formula, case, functional, remark, thermodynamic threshold energy at 0 K [eV]
SbO₂⁺ + F + 2e⁻ channel in electron ionization of gaseous SbO₂F, -, CCSD(T)//ωB97X-D3(BJ), not checked against measurements; a ground state's spin is unsure, 14.14
H atom elimination from SbH₂Br upon gas-phase electron capture to leave the SbHBr⁻ anion, -, r²SCAN-D4//ωB97X-D3(BJ), not checked against measurements, 1.00
the gas-phase dissociative ionization e⁻ + Fe(CO) → Fe⁺ + CO + 2 e⁻, -, r²SCAN-D4//ωB97X-D3(BJ), not checked against measurements; a ground state's spin is unsure; the neutral has a lower form, 8.90
gas-phase dissociative electron attachment e⁻ + SiH2(tBu) → SiH(tBu)⁻ + H, -, PBE0-D3(BJ)//ωB97X-D3(BJ), not checked against measurements, 1.94
gas-phase dissociative electron attachment e⁻ + MoCl4(NCMe) → MoCl3(NCMe)⁻ + Cl, NCMe: acetonitrile, B2GP-PLYP-D3(BJ)//ωB97X-D3(BJ), not checked against measurements, 1.33
dissociative attachment process e + ZrCl₂Br → Cl⁻ + ZrClBr in the gas phase, -, PBE0-D3(BJ)//ωB97X-D3(BJ), not checked against measurements, 1.68
ionizing electron–MoCl(CO)₃ collision producing MoCl(CO)₂ + CO⁺ + 2e in the gas phase, -, r²SCAN-D4//ωB97X-D3(BJ), not checked against measurements; a ground state's spin is unsure, 15.98
reaction FeCl₃(g) + e⁻ → FeCl₂⁺(g) + Cl⁻(g) + e⁻, -, ωB97M-V//ωB97X-D3(BJ), not checked against measurements, 8.93
dissociative ionization of gaseous Ta(SiH₃)Cl₄ into Ta(SiH₃)Cl₃ + Cl⁺ + 2 e⁻ by electron impact, -, r²SCAN-D4//ωB97X-D3(BJ), not checked against measurements, 17.01
gas-phase dissociative electron attachment e⁻ + SiMeI → SiI⁻ + CH3, -, PBE0-D3(BJ)//ωB97X-D3(BJ), not checked against measurements, 1.37
reaction TaH₄(g) + e⁻ → TaH₃⁺(g) + H⁻(g) + e⁻, -, ωB97M-V//ωB97X-D3(BJ), not checked against measurements, 10.03
the gas-phase dissociative electron attachment e⁻ + W(NtBu)2(NMe2)2 → W(NtBu)2(NMe2)⁻ + NMe2, -, B2GP-PLYP-D3(BJ)//ωB97X-D3(BJ), not checked against measurements, 2.73
the gas-phase dissociative ionization e⁻ + SiMeI3 → SiMeI2 + I⁺ + 2 e⁻, -, PBE0-D3(BJ)//ωB97X-D3(BJ), not checked against measurements, 13.38
the gas-phase dissociative ionization e⁻ + La(NH2) → La + NH2⁺ + 2 e⁻, -, ωB97M-V//ωB97X-D3(BJ), not checked against measurements; an atom's spin-orbit lowering may be too small, 15.18
the gas-phase dissociative electron attachment e⁻ + Ta(NtBu)(NH2)2 → Ta(NH2)2 + NtBu⁻, -, PBE0-D3(BJ)//ωB97X-D3(BJ), not checked against measurements, 5.78
free-electron attachment to vapor-phase ZnCl₂(PH₃) releasing one chlorine atom and leaving ZnCl(PH₃)⁻ as a loosely bound adduct of its fragments, -, PBE0-D3(BJ)//ωB97X-D3(BJ), not checked against measurements, 2.54
gas-phase dissociative electron attachment e⁻ + MgCl(NHMe) → MgCl⁻ + NHMe, -, ωB97M-V//ωB97X-D3(BJ), not checked against measurements, 1.55
the gas-phase ion-pair formation e⁻ + MoFCl3 → MoFCl2⁺ + Cl⁻ + e⁻, -, ωB97M-V//ωB97X-D3(BJ), not checked against measurements, 8.88
the gas-phase ion-pair formation e⁻ + ZnCl(Me-amd) → Zn(Me-amd)⁺ + Cl⁻ + e⁻, "Me-amd: N,N'-dimethylacetamidinato", B2GP-PLYP-D3(BJ)//ωB97X-D3(BJ), not checked against measurements, 7.62
gas-phase dissociative ionization e⁻ + GeMe → Ge + CH3⁺ + 2 e⁻, -, r²SCAN-D4//ωB97X-D3(BJ), not checked against measurements; an atom's spin-orbit lowering may be too small, 12.65
the gas-phase dissociative ionization e⁻ + MoH2Cl4 → MoHCl4 + H⁺ + 2 e⁻, -, CCSD(T)//ωB97X-D3(BJ), not checked against measurements; some of this molecule's thresholds have a large triples correction; the neutral has a lower form, 15.18
gas-phase dissociative ionization e⁻ + Se(SiMe3) → Se + SiMe3⁺ + 2 e⁻, -, PBE0-D3(BJ)//ωB97X-D3(BJ), not checked against measurements, 9.68
dissociative attachment process e + Si₂HCl₅ → Cl⁻ + SiHCl₂SiCl₂ in the gas phase, parent molecule: pentachlorodisilane, r²SCAN-D4//ωB97X-D3(BJ), not checked against measurements, 0.90
ZrCl₃⁻ formation through loss of neutral SiCl₃ in DEA to gaseous Zr(SiCl₃)Cl₃, -, B2GP-PLYP-D3(BJ)//ωB97X-D3(BJ), not checked against measurements; a ground state's spin is unsure; spin-contaminated, 1.28